First-principles data

formula, symmetry, method, remark, result
La7VO7Se5, Cmcm, DFT-r2SCAN, -, elastic modulus c44 22.1 GPa; elastic modulus c55 37.9 GPa; elastic modulus c66 30.4 GPa
Ti5CrIr4, P4/mmm, DFT-r2SCAN, elastically unstable, elastic modulus c11 146 GPa; elastic modulus c12 298 GPa; elastic modulus c13 170 GPa; elastic modulus c33 359 GPa; elastic modulus c44 84.0 GPa; elastic modulus c66 96.1 GPa